Calculated properties

| Compound | Symmetry | System | Functional | Remark | Ionization potential [eV] |
|---|---|---|---|---|---|
| SrInBF₆ | P1, No. 1 | 2D form, 1 layer | r2SCAN+rVV10 | doubtful | 6.9 |
| RbKSc2As2O | I4mm | (100) surface, 8.7 Å film | HSE06 | - | 2.1 |
| CdHg₂SeO₆ (1 0 0) | P1̄, No. 2 | 11.9 Å film | r2SCAN+rVV10 | - | 7.2 |
| Ca₃STe₂ (101̄0) | P6₃/mmc, No. 194 | 3.7 Å film | r2SCAN | - | 3.9 |
| ZrSn₂S₂Se₄ | C2/m, No. 12 | 2D form, 1 layer | mTASK | - | 6.3 |
| O3-cobalt dioxide | - | 2D form, 1 layer | HSE06+D3(BJ) | - | 9.6 |
| SiGe | C2/m | (001) surface, 13.4 Å film, hydrogen-capped | HSE06@PBE | doubtful: the cell's symmetry or starting geometry may have kept it from a lower structure | 5.0 |
| Cs2NiPo2 | Immm | (100) surface, 7.9 Å film | HISS | - | 2.5 |
| ZrSn₂SSe₅ | Cm, No. 8 | 2D form, 2 layers | rVV10 | doubtful | 6.1 |
| Ag2HgGeS2Se2 | Fmm2 | (110) surface, 5.8 Å film | r2SCAN | - | 6.0 |
| magnesium lanthanum phosphide (MgLa₂P₂) | P4/mbm, No. 127 | (1 0 1) surface, 10.6 Å film | HSE06 | - | 3.1 |
| Ba₂Ag₂S₂Se (0 0 1) | C2/m, No. 12 | 11.9 Å film | HLE16 | - | 5.5 |
| magnesium vanadium chloride (MgV₂Cl₆) | C2/m, No. 12 | 2D form, 1 layer | r2SCAN | not the ground state | 5.3 |
| Ba₂SeTe (1 1 0) | P4/mmm, No. 123 | 16.9 Å film | TASK | - | 4.4 |
| silicon ditelluride | P2₁/c, No. 14 | 2D form, 2 layers | rVV10 | - | 5.1 |
| rubidium sodium selenide (RbNaSe) | P4/nmm, No. 129 | (1 0 0) surface, 12.0 Å film | PBEsol | - | 3.8 |